Computed values

compound & space group & functional & remark & formation energy referenced to the Fm-3m phases of SrO and SrTe [meV atom⁻¹] \\
\hline
Sr4TeO3 & Pm-3m & DFT (PBEsol) & doubtful: the cell and its end members may not have kept one structure & 591.4 \\